Simulation summary

Ga3SiAsTeSe2 in P3m1 was studied in r²SCAN, where its ε_elec from r2SCAN equals 8.50.